Computed values

Ti₅TaO₁₀ (space group Amm2) by r²SCAN -> electronic DOS in a window of about ±0.4 eV centered on the Fermi energy 0.468 states/eV per atom
MoSeTe (space group P3m1), +1.5% (0001) biaxial strain, out-of-plane dimension fixed by rev-vdW-DF2 -> total energy per atom referenced to zero strain 5.368 meV atom⁻¹, mean in-plane normal stress in the tension-positive convention 2.547 GPa